DFT results

Crystal  System  Theory  Ge-F distance at the transition state (a bond that the reaction forms) [Å]  Br-H distance at the transition state (a bond that the reaction forms) [Å]  F-H distance at the transition state (a bond that the reaction breaks) [Å]  Ge-Br distance at the transition state (a bond that the reaction breaks) [Å]  Lower bound on the transition state's imaginary frequency [cm-1]
mono-Br-terminated Ge(111), one Br per top-layer Ge  etch step (*Ge)3GeBr + HF(g) → (*Ge)3GeF + HBr(g) (HF replacing Br), surface area of 1.25 nm² per cell  r2SCAN+rVV10  1.98  1.58  1.26  2.91  394